DFT results

gas-phase reaction e + GeFCl₂ → GeFCl + Cl⁺ + 2e by ωB97M-V//ωB97X-D3(BJ) (remark: not checked against measurements) => thermochemical threshold energy at 0 K 14.73 eV
Nb₃B₄ (No. 71), structure optimized with r2SCAN, axes chosen so that c > b > a by DFT (r2SCAN) => product ρλ of resistivity and mean free path (constant mean free path, along a) 8.76 ×10⁻¹⁶ Ω m², product ρλ of resistivity and mean free path (constant mean free path, along b) 10.9 ×10⁻¹⁶ Ω m², product ρλ of resistivity and mean free path (constant mean free path, along c) 12.5 ×10⁻¹⁶ Ω m², product ρλ of resistivity and mean free path (constant mean free path, from the conductivity's mean over directions) 10.5 ×10⁻¹⁶ Ω m²
COOH* → CO₂* + H* on Mo(110) precovered with 10.7 O/nm², lateral cell area: 1.12 nm² by r2SCAN+rVV10//rev-vdW-DF2 (remark: the same calculation in rev-vdW-DF2 missed its lab check on clean surfaces' barriers; the layer has a lower arrangement that the search missed; the barrier may be far too high, as the path may not begin at the reactant's lowest pose; the layer rearranges into a higher form than its reference, and a lower one may exist) => activation barrier from the adsorbed reactant 1.82 eV, energy of the transition state less that on the clean surface, both relative to the gas 1.13 eV
bare Ru(0001), reaction HfCpCl3 → C5H4Cl3Hf* + H* (by C-H scission; HfCpCl3 = trichloro(cyclopentadienyl)hafnium) at a full inhibitor layer of acetic acid (bound by AcOH → C2H3O2* + ½ H2; 7.6 per nm²), less one molecule per cell,, 1.57 nm² cell, gas at 10 Pa by transition-state theory on r2SCAN+rVV10 (remark: not checked against measurements; assumes that the H is carried off; with estimated vibrations) => log10 of the net rate per site in s⁻¹, ignoring competing reactions (150 °C) -12.9, log10 of the net rate per site in s⁻¹, ignoring competing reactions (250 °C) -10.8, log10 of the net rate per site in s⁻¹, ignoring competing reactions (350 °C) -9.4
gaseous TaF5(SMe2), name: (dimethyl sulfide)pentafluorotantalum by ωB97M-V//ωB97X-D3(BJ) => S 3p share of the orbital emptied by vertical ionization 74 %, H 1s share of the orbital emptied by vertical ionization 10 %, F 2p share of the orbital emptied by vertical ionization 6 %, root-mean-square radius of the orbital emptied by vertical ionization 1.7 Å
amorphous SiO2 with 4.1 OH per nm², reaction O-H* + MoO2Cl2 → O-MoO2Cl* + HCl at a full inhibitor layer of acetylacetone (enol) (bound by Hacac → C5H7O2* + H*; 0.7 per nm²), 1.45 nm² cell, gas at 10 Pa by transition-state theory on r2SCAN+rVV10 (remark: not checked against measurements; one patch of a glass that a learned potential made; the slab has a lower form; with estimated vibrations) => Arrhenius activation energy of the reaction from the adsorbed state (400 °C) 0.60 eV, log10 of the prefactor of the reaction from the adsorbed state in s⁻¹ (400 °C) 12.4, log10 of the rate constant of the reaction from the adsorbed state in s⁻¹ (400 °C) 7.9, log10 of the reverse rate constant in s⁻¹ (400 °C) 9.5, Arrhenius activation energy of desorption of the gaseous product (400 °C) 0.38 eV, log10 of the prefactor of desorption of the gaseous product in s⁻¹ (400 °C) 15.1
low-density a-InGaZnO₄ model with ρ = 5.53 g·cm⁻³, O atom (bonded to 3 In and 1 Ga; 3.10 Å from the defect) at an O vacancy holding one H (charge -1; as H on metal; the missing O was bonded to 4 In; nearest metals In at 1.9 Å, In at 2.0 Å, In at 2.5 Å, In at 2.7 Å and Ga at 3.6 Å) by LAK on r2SCAN geometries (remark: such values missed their lab check; a learned potential made the glass; metals trap two of the electrons, and in HSE06 such forms are almost never as stable as charge +1; includes a lasting rearrangement of the glass; the sign means little, as η is near 1) => quadrupole coupling C_Q of ¹⁷O -1.91 MHz
dissociation of adsorbed CH₃ into adsorbed CH₂ and H on Mo/N-terminated β-Mo₂N(001) by harmonic transition-state theory on rev-vdW-DF2 (remark: this method missed its lab check on barriers) => log10 of the forward rate constant in s⁻¹ (200 °C) 7.4, log10 of the forward rate constant in s⁻¹ (300 °C) 8.4, log10 of the forward rate constant in s⁻¹ (400 °C) 9.1, log10 of the backward rate constant in s⁻¹ (300 °C, per site at unit coverages) 4.9
HCOOH* → HCO* + OH* on CO/Rh(111) (CO precoverage = 6.0 nm⁻²), lateral cell area: 1.01 nm² by harmonic transition-state theory on r2SCAN+rVV10//rev-vdW-DF2 (remark: the same calculation in rev-vdW-DF2 missed its lab check on clean surfaces' barriers; the barrier may be too high, as the path starts above the reactants' lowest state; any barrier to entering the layer is left out; the slab's lower magnetic state isn't used) => log10 of the reaction probability per collision from the gas (300 °C, if the layer doesn't block it) -0.3
amorphous In-Ga-Zn-O (In:Ga:Zn = 1:1:4), O atom (bonded to 1 In and 3 Zn at 1.85 to 2.20 Å), pristine, quenched model 2 by DFT (r2SCAN) (remark: such values missed their lab check; a learned potential made the glass) => quadrupole coupling C_Q of ¹⁷O 1.87 MHz, field-gradient asymmetry η 0.49
gas-phase reaction e + PtOBr → PtO + Br⁺ + 2e by PBE0-D3(BJ)//ωB97X-D3(BJ) (remark: not checked against measurements; a ground state's spin is unsure) => thermochemical threshold energy at 0 K 14.64 eV
TiN(111) with a mixed O/OH termination (O:OH = 2:1) filling all sites of the next N layer, C atom (in C6H19N2Si, which has no bond to the surface; bonded to 3 H and Si; C-Si 1.87 Å) of reacted SiMe2(NMe2)2 (turned into C6H19N2Si (with H from the slab, with no bond to the surface)), θ = 1.08 nm⁻² by r2SCAN ΔSCF on r2SCAN+rVV10 geometries (remark: its lab check passed, but had no case like this; an idealized termination; other products may be lower; a charge-transfer final state, so the main line may lie higher) => core-level C 1s binding energy (from the Fermi level, calibrated to one measured line) 286.38 eV
bare copper(111), dicarbonyl(cyclopentadienyl)(ethyl)ruthenium adsorbed, 0.88 nm² supercell, gas pressure 10 Pa by transition-state theory on r2SCAN+rVV10 => log10 of the equilibrium fractional coverage by the intact molecule, ignoring reactions (250 °C) -5.5
gaseous MnO2, name: manganese dioxide by PBE0-D3(BJ)//ωB97X-D3(BJ) (remark: not checked against measurements; the double hybrid and the other functionals disagree) => anion vertical detachment energy 2.59 eV
Si(100)-(2×1), with one H on each dimer atom, reaction Si-H* + HfCp2Me2 → Si-Hf(C5H5)2Me* + CH4 (HfCp2Me2 = bis(cyclopentadienyl)dimethylhafnium), 1.18 nm² cell, gas at 10 Pa by transition-state theory on optB88-vdW//r2SCAN+rVV10 (remark: not checked against measurements) => Arrhenius activation energy of desorption of the gaseous product (250 °C) 0.15 eV, log10 of the rate constant of desorption of the gaseous product in s⁻¹ (250 °C) 11.1
amorphous organosilicate dielectric (SiCOH) with a CH₂ bridge fraction of 0.25 (model composition Si₃₂C₁₆O₄₈H₃₂), one Xe atom, TS at the diffusion bottleneck of one supercell, ring containing 10 Si, 3 C and 7 O, centred 1.27 Å from the nearest atom of the undistorted network, closest approach Xe···H 2.57 Å by r2SCAN+rVV10 (remark: the glass is a bond-switching model) => Bader charge of Xe 0.04 e, largest displacement of an atom of the glass 1.98 Å, strain energy of the glass 1.44 eV
amorphous In-Ga-Zn-O (In:Ga:Zn = 1:3:2), O atom (bonded to 1 In, 1 Ga and 1 Zn; 2.83 Å from the defect) at an O vacancy (charge 0; the missing O was bonded to 2 In, 1 Ga and 1 Zn; nearest metals In at 1.8 Å, In at 1.9 Å, Ga at 2.2 Å, Zn at 2.5 Å and Ga at 3.6 Å) by DFT (r2SCAN) (remark: such values missed their lab check; a learned potential made the glass) => quadrupole coupling C_Q of ¹⁷O 4.69 MHz, field-gradient asymmetry η 0.65
zinc-blende GaP (No. 216), zinc-on-gallium substitution, BTE-RTA, T = 300 K, q = -1, n_def = 1e20 cm⁻³, carrier-phonon scattering not included by HSE06 (partly with r2SCAN force constants) + T-matrix and Boltzmann transport (remark: the same calculation in r2SCAN missed its lab check on dopants that give free carriers; the defect's scattering is probably a little low) => phonon frequency (below which 50% of the heat is carried) 2.0 THz, phonon mean free path (below which 50% of the heat is carried) 860 nm
zb-GaN:Mg,Ta with Mg on 25% and Ta on 12.5% of cation sites, zero stress, one Ga₃₀Mg₁₂Ta₆N₄₈ special quasirandom structure (SQS) by DFT (LDA) (remark: not checked against measurements) => energy relative to the wurtzite phase 57.7 meV per formula unit
baddeleyite (ZrO₂), germanium-on-zirconium substitution paired with a vacancy on the oxygen sublattice, O site (3 × Zr, 2.05–2.16 Å), q = +2 by DFT (r2SCAN) => Bader charge of O (one atom 2.9 Å from the defect's centre) -1.32 e, Bader charge of O (mean over 2 atoms 3.1 Å from the defect's centre) -1.33 e, Bader charge of O (one atom 3.2 Å from the defect's centre) -1.37 e, Bader charge of O (mean over 2 atoms 3.6 Å from the defect's centre) -1.32 e, Bader charge of O (one atom 3.7 Å from the defect's centre) -1.37 e, Bader charge of O (one atom 3.9 Å from the defect's centre) -1.36 e
dissociative electron attachment to gas-phase GaF₃(py) yielding F⁻ and GaF₂(py), py: pyridine by r2SCAN-D4//ωB97X-D3(BJ) (remark: not checked against measurements) => thermochemical threshold energy at 0 K 2.28 eV
gallium-doped TiO₂ in the rutile phase (3 Ga replacing Ti, 1 Ga interstitial, 16-f.u. cell), lowest-energy arrangement identified, unstressed, P1, a ≤ b in the ideal rutile setting, single-domain constant-strain response at 0 K by DFT-PBEsol (remark: the same calculation in r2SCAN+rVV10 missed its lab check; the rutile cell can't hold a distortion that may lower it; undoped rutile TiO2 comes out much too soft) => lowest principal static permittivity 37.2, middle principal static permittivity 52.0, highest principal static permittivity 56.1
in-layer Mo interstitial defect in free-standing ML 2H-MoSe₂ by dielectric-dependent range-separated hybrid r2SCAN => most stable charge with Fermi level in mid gap 0.00 e, highest stable charge 2 e, lowest stable charge -1 e
clean C54-TiSi₂(001) slab, N atom (bonded to 2 Si and 3 Ti of the surface) of reacted NF3 (split into N (on Si and Ti), F (on Si) and 2 × F (on Ti)), θ = 0.64 nm⁻² by r2SCAN ΔSCF on r2SCAN+rVV10 geometries (remark: its lab check passed, but had no case like this; the thin slab distorts; the surface is metastable, as it has a lower form; other products may be lower) => core-level N 1s binding energy (from the Fermi level, calibrated to one measured line) 397.48 eV